When the (110) surface of ScNbRuRh in F-43m (13.4 Å film) is calculated with DFT (LDA) (remark: doubtful), the mean density of states in a window of roughly ±0.2 eV centred on EF is 0.796 states/eV per atom.
When Ti₄Pd in I4/mmm is calculated with MS-PBEl, the mean density of states in a window of roughly ±0.2 eV centred on EF is 1.317 states/eV per atom.
When Nb₃N₂(0001) surface in R-3c (thickness t = 10.3 Å) is calculated with DFT-r2SCAN, the mean density of states in a window of roughly ±0.2 eV centred on EF is 0.605 states/eV per atom.
When Cu₂In₂Sb(100) surface in C2/m (thickness t = 12.8 Å) is calculated with DFT (LDA), the mean density of states in a window of roughly ±0.2 eV centred on EF is 0.458 states/eV per atom.
We ran DFT-r2SCAN on Sc₃RhGa₃Si₂(10-10) surface in P-62m (thickness t = 11.3 Å) and found that its mean density of states in a window of roughly ±0.2 eV centred on EF is 0.384 states/eV per atom.
When a (11-20) film of La3ZnN (about 11 Å thick (on the ordered crystal's own axes)) is calculated with DFT-PBEsol, the mean density of states in a window of roughly ±0.2 eV centred on EF is 0.952 states/eV per atom.
We ran HSE06+D3(BJ) on a free-standing 2D crystal of Nb₂CSSe in P3m1 (2L) and found that its mean density of states in a window of roughly ±0.2 eV centred on EF is 0.220 states/eV per atom.
We ran SOGGA on TiTaMo₂ in Cmcm and found that its mean density of states in a window of roughly ±0.2 eV centred on EF is 1.270 states/eV per atom.
When Pt₅Ni(010) surface in Cmmm (thickness t = 11.6 Å) is calculated with DFT-r2SCAN, the mean density of states in a window of roughly ±0.2 eV centred on EF is 1.231 states/eV per atom, the spin polarisation in the vicinity of the Fermi level is -28.05 % and the maximum local spin moment is 1.102 μB.
We ran DFT-PBEsol on TlInSe(100) surface in C2/m (thickness t = 16.2 Å) and found that its mean density of states in a window of roughly ±0.2 eV centred on EF is 0.187 states/eV per atom.
We ran DFT (LDA) on HfNbPd(100) surface in P4/nmm (thickness t = 6.8 Å) and found that its mean density of states in a window of roughly ±0.2 eV centred on EF is 1.034 states/eV per atom.
We ran BEEF-vdW on CoPtCu₄(10-10) surface in P-3m1 (thickness t = 13.5 Å) and found that its mean density of states in a window of roughly ±0.2 eV centred on EF is 0.593 states/eV per atom, its spin polarisation in the vicinity of the Fermi level is -40.60 % and its maximum local spin moment is 1.671 μB.
We ran DFT (LDA) on BaPd₂Ga in R-3m and found that its mean density of states in a window of roughly ±0.2 eV centred on EF is 0.478 states/eV per atom and its mean Fermi speed is 5.129 10⁵ m/s.
When Mn₂Ge(10-10) surface in P6₃/mmc (thickness t = 3.6 Å) is calculated with DFT-PBEsol, the mean density of states in a window of roughly ±0.2 eV centred on EF is 1.131 states/eV per atom, the spin polarisation in the vicinity of the Fermi level is -27.65 % and the maximum local spin moment is 3.284 μB.
When Rh₅Al(101) surface in P4/mmm (thickness t = 10.6 Å) is calculated with DFT-r2SCAN, the mean density of states in a window of roughly ±0.2 eV centred on EF is 1.175 states/eV per atom.
We ran rev-vdW-DF2 on a film with its surfaces parallel to the (101) planes of NiCuIn₄ (around 7 Å thick, {111} surface in the parent cubic setting, substitutional Al on the outermost In sites) and found that its mean density of states in a window of roughly ±0.2 eV centred on EF is 0.332 states/eV per atom.
We ran DFT-r2SCAN on the (010) surface of WMoIrAg in Pmm2 (11.2 Å film) and found that its mean density of states in a window of roughly ±0.2 eV centred on EF is 0.825 states/eV per atom.
When YRh₂Ga₂(100) surface in P4/nmm (thickness t = 4.2 Å) is calculated with DFT (LDA) (remark: doubtful), the mean density of states in a window of roughly ±0.2 eV centred on EF is 0.572 states/eV per atom.
When a film with its surfaces parallel to the (10-10) planes of La₃RhNi₂Sn₃ (ca. 13 Å thick, in the ordered crystal's own setting, outermost La sites occupied by Y) is calculated with SG4, the mean density of states in a window of roughly ±0.2 eV centred on EF is 0.596 states/eV per atom.
When Ta₅Mo(10-10) surface in P-3m1 (thickness t = 8.0 Å) is calculated with DFT-HSE06, the mean density of states in a window of roughly ±0.2 eV centred on EF is 0.953 states/eV per atom.
We ran DFT-r2SCAN on In4PAs3 in R-3m and found that its mean density of states in a window of roughly ±0.2 eV centred on EF is 0.519 states/eV per atom.
We ran DFT-r2SCAN on Pd₃Au₄(010) surface in Immm (thickness t = 5.9 Å) and found that its mean density of states in a window of roughly ±0.2 eV centred on EF is 0.673 states/eV per atom.
When AgCu₆ in R-3 is calculated with DFT-PBEsol, the mean density of states in a window of roughly ±0.2 eV centred on EF is 0.310 states/eV per atom, the G_Hill is 49.47 GPa, the isotropic Young's modulus in the Voigt–Reuss–Hill (VRH) scheme is 134.4 GPa, the elastic constant C11 is 246.7 GPa, the elastic constant C12 is 124.4 GPa and the elastic constant C13 is 104.4 GPa.
When CaFeNiAs₂(100) surface in I-4m2 (thickness t = 4.0 Å) is calculated with PBEsol+SOC (remark: not the ground state), the mean density of states in a window of roughly ±0.2 eV centred on EF is 0.624 states/eV per atom, the maximum local spin moment is 2.330 μB and the maximum absolute local orbital moment is 0.039 μB.
We ran MS-B86bl on TiPt₂Al(110) surface in P4/mmm (thickness t = 6.0 Å) (remark: doubtful) and found that its mean density of states in a window of roughly ±0.2 eV centred on EF is 0.785 states/eV per atom.
We ran DFT-r2SCAN on LaTi₂Rh₂(100) surface in I4/mmm (thickness t = 4.3 Å) (remark: doubtful) and found that its mean density of states in a window of roughly ±0.2 eV centred on EF is 1.333 states/eV per atom.
When a free-standing 2D crystal of MnS₂ in R-3m (2L) is calculated with rMS-RPBEl, the mean density of states in a window of roughly ±0.2 eV centred on EF is 0.176 states/eV per atom, the spin polarisation in the vicinity of the Fermi level is -20.45 % and the maximum local spin moment is 2.920 μB.
When a free-standing 2D crystal of Nb₂Se₃ in P3m1 (1 ML) is calculated with optB88-vdW, the mean density of states in a window of roughly ±0.2 eV centred on EF is 0.493 states/eV per atom.
We ran DFT-HSE06 on a (111) film of YbSn3 (about 11 Å thick, with Pb for the outermost Sn) and found that its mean density of states in a window of roughly ±0.2 eV centred on EF is 0.362 states/eV per atom.
When Ag₄Zn₅(100) surface in I4/mmm (thickness t = 16.5 Å) is calculated with DFT-r2SCAN, the mean density of states in a window of roughly ±0.2 eV centred on EF is 0.296 states/eV per atom.
We ran DFT-r2SCAN on Fe₂CoNi₃(10-10) surface in P-3m1 (thickness t = 4.3 Å) and found that its mean density of states in a window of roughly ±0.2 eV centred on EF is 1.051 states/eV per atom, its spin polarisation in the vicinity of the Fermi level is -71.61 % and its maximum local spin moment is 3.055 μB.
When RhPt₂(001) surface in I4₁/amd (thickness t = 5.8 Å) is calculated with HISS, the mean density of states in a window of roughly ±0.2 eV centred on EF is 0.993 states/eV per atom.